Simulation summary

## monoclinic HfO2 (P21/c), interstitial W, net spin 1 μB at charge +3 and 0 μB at charge +2
HISS + one-dimensional multiphonon theory with HSE06 coupling results
remark: other routes probably dominate; such values missed their lab check badly, and real capture can be far faster
direct nonradiative multiphonon electron capture cross section at T = 300 K, initial charge state +3: 8.5e-22 cm²